corundum (alumina), Fe_Al defect, charge +1, spin 1, about C1 symmetry, nucleus: Al with 6 O at 1.84 to 1.99 Å, 2.81 Å from the atom with the most spin
functional: hybrid DFT (HSE06)
remark: the isotropic part lacks core polarization
a_iso(²⁷Al): 5.77 MHz
²⁷Al dipolar hyperfine coupling b (A∥ = a_iso + 2b): 1.16 MHz